formula, system, functional, remark, Bader atomic charge on the reacting Al centre at the saddle point [e], Bader atomic charge on the reacting As centre at the saddle point [e], Bader atomic charge on the reacting Si centre at the saddle point [e], Bader atomic charge on the reacting H centre at the saddle point [e]
otherwise clean AlAs(110), "reaction SiH3* → SiH2* + H* (decomposition of an adsorbed fragment; the group's H moves to a surface Al atom that is two bonds from its site, and its Si atom bonds to a surface As atom that is three or more bonds from its site) at two bonded surface atoms (Al-SiH3 and As-H), 1.36 nm² cell", r2SCAN+rVV10, charges from the smooth valence density, 1.99, -1.75, 1.12, -0.66